Calculated properties

Formula  Symmetry  Case  Functional  Remark  Result  measured
Y$_{3}$LuB$_{4}$  Cm  -  HSE06 hybrid DFT  -  electronic DOS in a window of about ±0.4 eV centered on the Fermi energy 0.488 states/eV per atom; maximum phonon frequency at Γ (simulation cell) 916.1 cm-1; energy of mixing ΔE$_{mix}$ (reference states: YB and LuB, both in space group Cmcm) 1.486 meV atom⁻¹  -
HfZrTiS6  No. 8  uniaxially strained by +2.4% along [010]  r²SCAN+rVV10  -  calculated energy band gap 0.73 eV  -
stannite Cu2ZnGeS4  I-42m  -1% biaxial strain in the (001) plane  HSE06 hybrid DFT  -  volume per atom 18.7 Å^3/atom  -
RbLi2F3  I4/mmm  -  r2SCAN meta-GGA  -  volume per atom 12.1 Å^3/atom  -
LuO$_{3}$  Cmcm  (001)-plane biaxial strain: -2%  r2SCAN meta-GGA  -  volume per atom 11.0 Å^3/atom  -
barium titanium nitride BaTiN2  P4/nmm  -  GAM  -  c$_{13}$ 52.42 GPa; c$_{33}$ 111.4 GPa; c$_{44}$ 36.95 GPa; Voigt-Reuss-Hill Poisson ratio ν$_{VRH}$ 0.284; polycrystalline P-wave velocity 5.386 km s⁻¹; transverse sound velocity v$_{t}$ of the polycrystalline aggregate 2.956 km s⁻¹  -
ordered Cs$_{0.5}$K$_{0.5}$TlO  Cm  -  HSE06 hybrid DFT  -  crystal density 6.238 g/cm³; mean nearest-neighbor separation 2.489 Å; a 14.07 Å; b 3.735 Å; unit cell dimension c 6.459 Å; β angle of the conventional unit cell 106.1 °  -
Na$_{2}$SrAsF  P4/mmm  -  GGA-PBEsol  doubtful  average high-frequency dielectric constant 10.38; n$_{avg}$ (long-wavelength limit, mean over directions) 3.222  -
zirconium(IV) oxide  C2/m  -  r2SCAN meta-GGA  -  lowest zone-center optical phonon frequency (negative if imaginary) 98.77 cm-1; average high-frequency dielectric constant 4.009; n$_{avg}$ (long-wavelength limit, mean over directions) 2.002  ZrO2 (phase not stated): refractive index 2.1 (at 633 nm); ZrO2 (tetragonal, P42/nmc): electronic permittivity 4.9 (average over directions)
Y$_{3}$Au$_{3}$Ag$_{3}$Al$_{2}$Ga  Imm2  -  HSE06 hybrid DFT  -  electronic DOS in a window of about ±0.4 eV centered on the Fermi energy 0.308 states/eV per atom  -
Hf$_{3}$TiN$_{3}$  R3m  -  r2SCAN meta-GGA  -  heat of formation -1.61 eV atom⁻¹  -
CaAg$_{2}$Ge  R$\bar{3}$m  -  PET-OMAD-S (machine-learned potential)  -  c$_{44}$ 21.73 GPa; Voigt-Reuss-Hill Poisson ratio ν$_{VRH}$ 0.298; polycrystalline P-wave velocity 3.436 km s⁻¹; transverse sound velocity v$_{t}$ of the polycrystalline aggregate 1.842 km s⁻¹; Debye temperature from elastic constants 223.4 K  -